PBEsol predicts that V4MoSi3 (space group Cmmm) (at 2 GPa) has a density of states within about 0.2 eV of the Fermi energy of 0.830 states/eV per atom. rVV10 gives V5Tl (space group Cmmm) a density of states within about 0.2 eV of the Fermi energy of 0.791 states/eV per atom. LDA gives CoNi2Si6 (space group I4/mmm) a density of states within about 0.2 eV of the Fermi energy of 0.156 states/eV per atom. r²SCAN predicts that Sr6Pt2Au (space group P-31m) (remark: doubtful: the k-mesh, or the interpolation on it, may be too coarse) has a density of states within about 0.2 eV of the Fermi energy of 0.501 states/eV per atom. revTPSS gives Au5Ag4Sb (space group P3m1) a density of states within about 0.2 eV of the Fermi energy of 0.268 states/eV per atom. r²SCAN predicts that Cs2NaZnF6 (space group Fm-3m) (ε_biax = +0.5% in the (111) plane) (remark: doubtful: the average over energy may be far from the value at the Fermi level itself, and can even change the other way) has a density of states within about 0.2 eV of the Fermi energy of 0.911 states/eV per atom. PBEsol predicts that CoNi4 (space group R-3m) (ε = +2.4% along [0001], all other strain components zero) has a density of states within about 0.2 eV of the Fermi energy of 1.369 states/eV per atom, a DOS spin polarization near E_F of -75.48 %, a maximum local spin moment of 1.689 μB, an E(ε) − E(0) of 7.429 meV/atom and a stress along the uniaxial loading direction (positive for tension) of 9.617 GPa. LDA predicts that Ru3Ga (space group Fm-3m) (on the lattice of Co3Ga) has a density of states within about 0.2 eV of the Fermi energy of 1.057 states/eV per atom and an average electron speed at the Fermi level of 2.268 10⁵ m/s. r²SCAN predicts that NiAgIn2 (space group P21/m) has a density of states within about 0.2 eV of the Fermi energy of 0.429 states/eV per atom. optB88-vdW predicts that AlPd6Te (space group P4/mmm) has a density of states within about 0.2 eV of the Fermi energy of 0.667 states/eV per atom. MS-B86bl gives L12 Ni3Sn (remark: doubtful: the average over energy may be far from the value at the Fermi level itself, and can even change the other way) a density of states within about 0.2 eV of the Fermi energy of 0.668 states/eV per atom. WC predicts that Rh3IrAl4 (space group P4/mmm) (5 GPa) has a density of states within about 0.2 eV of the Fermi energy of 0.287 states/eV per atom. LDA predicts that V5S4 (space group I4/m) has a density of states within about 0.2 eV of the Fermi energy of 0.662 states/eV per atom. PBEsol predicts that Pb4HgTe5 (space group I4/mmm) (remark: doubtful: the average over energy may be far from the value at the Fermi level itself, and can even change the other way) has a density of states within about 0.2 eV of the Fermi energy of 0.216 states/eV per atom. TASK predicts that NiAs-type TiTe (space group P63/mmc) (at 3 GPa) has a density of states within about 0.2 eV of the Fermi energy of 0.639 states/eV per atom and an average electron speed at the Fermi level of 2.193 10⁵ m/s. WC gives TiTa2SnC4 (space group R3m) a density of states within about 0.2 eV of the Fermi energy of 0.142 states/eV per atom. LDA gives PbCdSnTe3 (space group P3m1) a density of states within about 0.2 eV of the Fermi energy of 0.111 states/eV per atom. HSE06 gives ZrV2N (space group P4/nmm) a density of states within about 0.2 eV of the Fermi energy of 0.681 states/eV per atom. HSE06 gives beta-diplatinum silicide ([1-100], [0001] shear strain component = +6.75%) a density of states within about 0.2 eV of the Fermi energy of 0.164 states/eV per atom. LDA predicts that Sc4GaC2Pb (space group P-6m2) has a density of states within about 0.2 eV of the Fermi energy of 0.348 states/eV per atom. PBEsol gives La2PdZnSb2O2 (space group P-4m2) a density of states within about 0.2 eV of the Fermi energy of 0.278 states/eV per atom. BLYP gives Sr2In2Bi (space group Cmmm) a density of states within about 0.2 eV of the Fermi energy of 0.530 states/eV per atom. HSE06 gives ScAu4Sn (space group F-43m) a density of states within about 0.2 eV of the Fermi energy of 0.416 states/eV per atom. M11-L predicts that AuZnAs (space group P63mc) has a density of states within about 0.2 eV of the Fermi energy of 0.088 states/eV per atom. GAM predicts that LaZr2Pb (space group Cmcm) has a density of states within about 0.2 eV of the Fermi energy of 1.117 states/eV per atom. HSE06 gives LaP (lanthanum monophosphide) (space group Fm-3m) (at the lattice parameters of AmP) a density of states within about 0.2 eV of the Fermi energy of 0.070 states/eV per atom. BEEF-vdW gives La4PTe2Se (space group P2/m) a density of states within about 0.2 eV of the Fermi energy of 0.533 states/eV per atom. r²SCAN predicts that BaRu2SbP (space group I4mm) (at the lattice parameters of BaRu2AsP) has a density of states within about 0.2 eV of the Fermi energy of 0.370 states/eV per atom, a VRH shear modulus G of 49.06 GPa, a VRH Young's modulus of 127.9 GPa, a C11 of 201.9 GPa, a C12 of 111.2 GPa and a C13 of 87.63 GPa. HSE06 gives Ti2MnPt2CoAl2 (space group P-4m2) a density of states within about 0.2 eV of the Fermi energy of 0.064 states/eV per atom, a DOS spin polarization near E_F of 82.41 % and a maximum local spin moment of 1.854 μB. r²SCAN gives MgTaPt6 (space group P4/mmm) a density of states within about 0.2 eV of the Fermi energy of 0.492 states/eV per atom, a VRH shear modulus G of 107.0 GPa, a VRH Young's modulus of 279.3 GPa, a C11 of 349.0 GPa, a C12 of 179.6 GPa and a C13 of 187.5 GPa. PBEsol predicts that IrSn2 (space group Fm-3m) (ε_biax = +0.8% in the (001) plane) has a density of states within about 0.2 eV of the Fermi energy of 0.437 states/eV per atom, an average electron speed at the Fermi level of 7.522 10⁵ m/s, an E(ε) − E(0) of 1.088 meV/atom and a direction-averaged in-plane stress σ_ip (positive for tension) of 1.325 GPa. r2SCAN+rVV10 gives MoTaS4 (space group P-6m2) (-1% uniaxial strain along [0001]) a density of states within about 0.2 eV of the Fermi energy of 0.389 states/eV per atom, an E(ε) − E(0) of 0.425 meV/atom and a stress along the uniaxial loading direction (positive for tension) of -0.574 GPa.